DFT results

## Ni3Sn-type MoRh3
r2SCAN results
energy of the highest-frequency phonon mode: 32 meV

## orthorhombic NiSi (space group No. 62)
r2SCAN results
energy of the highest-frequency phonon mode: 51 meV

## cubic Sr3Ta4O12 (space group No. 204)
r2SCAN results
energy of the highest-frequency phonon mode: 110 meV

## orthorhombic YbPdAl2 (space group No. 63)
r2SCAN results
energy of the highest-frequency phonon mode: 40 meV